Computed values

| Compound | Space group | System | experiment | Method | Result |
|---|---|---|---|---|---|
| C3H5N9 | P-1, triclinic | biaxially strained by -3% in the (001) plane | - | HSEsol | calculated lowest direct bandgap 4.734 eV |
| SiH2Br2 | C2/c, monoclinic | P = 4 GPa | - | HSE06+D3 | calculated lowest direct bandgap 5.901 eV |
| CH5NSe2 | Pc, monoclinic | P = 4 GPa | - | r2SCAN+D3(BJ) | calculated lowest direct bandgap 0.991 eV |
| Hg3Zn5S6Te2 | P3m1 | -1% uniaxial strain along [0001] | - | HSE06 | calculated lowest direct bandgap 0.684 eV; strain-induced change in total energy 0.695 meV/atom; longitudinal stress in uniaxial tension (+) or compression (−) -0.913 GPa |
| CaCu3InS4 | Ama2, orthorhombic | - | - | HSE06 | calculated lowest direct bandgap 2.026 eV; median of the energy distribution of optical transitions 6.023 eV |
| SrSiOSe2 | P212121, orthorhombic | - | - | HSE06 | calculated lowest direct bandgap 4.353 eV; reciprocal of the direction-averaged inverse hole effective mass 0.889 m_0 |
| C2H6N10S2 | P-1, triclinic | P = 4.5 GPa | - | rVV10 | calculated lowest direct bandgap 1.803 eV |
| Ga4AlAsP4 | Imm2, orthorhombic | under +6.75% shear between [100] and [010] | - | HSE06 | calculated lowest direct bandgap 2.043 eV; strain-induced change in total energy 11.40 meV/atom; shear stress 2.595 GPa |
| InB3N4 | Amm2, orthorhombic | biaxially strained by +1.5% in the (010) plane | - | B1WC | calculated lowest direct bandgap 2.195 eV |
| ScSiNO2 | Imma, orthorhombic | - | - | PBE0 | calculated lowest direct bandgap 3.611 eV |
| InBiTa2O8 | I-4, tetragonal | fixed InBiV2O8 cell | - | GAM | calculated lowest direct bandgap 3.025 eV |
| Cs2ScBr5 | P4/mmm, tetragonal | fixed Cs2ScCl5 cell | - | HSE06 | calculated lowest direct bandgap 4.073 eV; G_Hill 8.98 GPa; isotropic Young's modulus in the Voigt–Reuss–Hill (VRH) scheme 23.30 GPa; C11 29.66 GPa; C12 5.26 GPa; C13 12.28 GPa |
| PbFI | - | isolated sheet | - | HSE03 | calculated lowest direct bandgap 3.412 eV |
| CdMg4Se2Te3 | C2/m, monoclinic | P = 1.5 GPa | - | HSEsol | calculated lowest direct bandgap 1.274 eV |
| Bi2O3 | P31c | -2.4% biaxial strain in the (0001) plane | unstrained Bi2O3 (β, tetragonal, P-421c): band gap = 2.58 eV | HSE06 | calculated lowest direct bandgap 2.412 eV |
| ordered PbSe0.8Te0.2 | I4/m, tetragonal | - | - | r2SCAN | calculated lowest direct bandgap 0.701 eV |
| Al3B2Sb5 | I-4m2, tetragonal | - | - | HSE06 | calculated lowest direct bandgap 0.799 eV |
| KBa2BiO5 | Immm, orthorhombic | biaxially strained by -1% in the (010) plane | - | DD-RSH-CAM | calculated lowest direct bandgap 4.640 eV |
| downeyite (SeO2) | - | - | - | M11 | calculated lowest direct bandgap 10.73 eV |
| C4H9NO4Se | Pc, monoclinic | P = 1 GPa | - | r2SCAN | calculated lowest direct bandgap 4.285 eV |
| In3GaSb4 | I-42m | +2% uniaxial strain along [110] | - | HSE06 | calculated lowest direct bandgap 0.211 eV |
| Hg3Zn5S5Se3 | P3m1, trigonal | - | - | HSE06 | calculated lowest direct bandgap 0.714 eV |
| Pb2CdSeO6 | Fm-3m, cubic | - | - | r2SCANh | calculated lowest direct bandgap 2.085 eV |
| Ge3AsO4F3 | P1 | - | - | evGW@r2SCAN | calculated lowest direct bandgap 7.205 eV |